crystal, symmetry, system, method, bulk modulus [GPa], experiment
cubic CaTiO3 (calcium titanate), Pm-3m, at the lattice parameters of PbTiO3, MACE-MPA-0 (machine-learned potential), 136, unstrained CaTiO3 (Pnma): bulk modulus = 176 GPa